DFT results

When K on Zn's site in wurtzite ZnO [P63mc] (charge 0, spin 1/2, about Cs symmetry, nucleus: Zn with 4 O at 1.95 to 1.98 Å, 4.67 Å from the atom with the most spin, mean of 2 alike) is calculated with DD-PBE0 on HSE06 geometries (remark: the sign means little, as η is near 1), the quadrupole coupling eQVzz/h of ⁶⁷Zn is -5.28 MHz.